First-principles data

formula, symmetry, theory, result, experiment
Na2Fe2F7 (sodium iron fluoride), "Imma, no. 74", r²SCAN+U, net magnetic moment μ 0.09 Bohr magnetons per atom, "Na2Fe2F7 (phase not stated): saturation moment per atom = 0.0682 μB (spontaneous moment, extrapolated to 0 K, magnetisation)"
TiMoBe4 intermetallic, "F-43m, no. 216", DFT-r2SCAN, bulk elastic modulus 165 GPa, -
Ag3VO4 (silver vanadium oxide), "I-42m, no. 121", DFT-r2SCAN, net magnetic moment μ 0.00 Bohr magnetons per atom, -
GaTaO4 (gallium tantalum oxide), "Pnc2, no. 30", DFT-HSE06, theoretical smallest direct gap 5.27 eV, -
LiBeBr3 (lithium beryllium bromide), "Cmc21, no. 36", DFT-PBE, theoretical density 3.18 g/cc; E_hull (compound itself excluded from the hull) 38 meV per atom; E_coh 3.11 eV per atom, -
KLi2Gd2As3 (potassium lithium gadolinium arsenide), "R-3m, no. 166", DFT-r2SCAN, bulk elastic modulus 43 GPa, -
Cu1 F1 H1 O1, "Cc, no. 9", r²SCAN+rVV10, enthalpy of formation -1.27 eV per atom, -
CrVTeBr3, Pmc21, r²SCAN+U+rVV10, theoretical density 5.05 g/cc; E_hull (compound itself excluded from the hull) 96 meV per atom, -
Eu2 Se4 Si1, "P21, no. 4", DFT-r2SCAN, enthalpy of formation -1.56 eV per atom, -
Li2Mn2GaTe5 (lithium manganese gallium telluride), "P1, no. 1", DFT-r2SCAN, mean atomic volume 30.5 Å³/atom, -
Al1 Ba1 H1 Si1, "P-3m1, no. 164", DFT-r2SCAN, enthalpy of formation -0.53 eV per atom, -
GdMoB2, Pnma, DFT-r2SCAN, bulk elastic modulus 174 GPa, -